Simulation summary

- O dangling bond backed by one Si near the interface of SiO2 on Si0.5Ge0.5(001) with the in-plane lattice constant of Si, 5.3 Å into the amorphous SiO2 from interface 1, total charge 0, reaction: O-H + H′2 → O-H′ + HH′: r²SCAN+rVV10 (remark: one path at one site in one model; the same calculation in HSE06 missed its lab check) energy of the activated complex (ref. charge-neutral passivated site alone and free H2) 2.78 eV
- N dangling bond (backed by three Si) near the interface of Si3N4 on Si(111), 5.2 Å into the amorphous Si3N4 from interface 1, total charge 0, reaction: N-H + H′2 → N-H′ + HH′: HISS (remark: one path at one site in one model; more than one step, with one saddle converged; not checked against measurements) energy of the activated complex (ref. charge-neutral passivated site alone and free H2) 2.34 eV